DFT results

According to PBEsol, tetragonal BaPd₂P₂ (barium palladium phosphide) (space group I4/mmm) (remark: without LO-TO splitting) has a highest optical phonon frequency at Γ of 275 cm⁻¹.

At the EAM (force field) level, AgAl3 (space group Pmmm) (remark: without LO-TO splitting) shows a highest optical phonon frequency at Γ of 276 cm⁻¹.

At the MACE-MPA-0 (machine-learned potential) level, K3Ag3P2 (space group R-3m) (remark: without LO-TO splitting) shows a highest optical phonon frequency at Γ of 297 cm⁻¹.

According to HSE06, tetragonal CoSi₂ (cobalt silicide) (space group I4/mcm) (remark: without LO-TO splitting) has a highest optical phonon frequency at Γ of 444 cm⁻¹.

At the r2SCAN level, Cs4TlCl5 (space group I4) (+2.4% uniaxial strain along [100], other dimensions held) (remark: without LO-TO splitting) shows a highest optical phonon frequency at Γ of 122 cm⁻¹.

At the r2SCAN level, Cd2SiO4 (space group I4/mmm) (on the lattice of Sr2SiO4) (remark: without LO-TO splitting) shows a highest optical phonon frequency at Γ of 590 cm⁻¹.

At the HSE06 level, tetragonal Y₃Zn₂Si (yttrium zinc silicide) (space group P4/mmm) (lattice parameters set to Y₃Zn₂Ga values) (remark: without LO-TO splitting) shows a highest optical phonon frequency at Γ of 245 cm⁻¹.

According to MACE-MPA-0 (machine-learned potential), tetragonal Zr₃V₃C₅N (space group P4/mmm) (remark: without LO-TO splitting) has a highest optical phonon frequency at Γ of 684 cm⁻¹.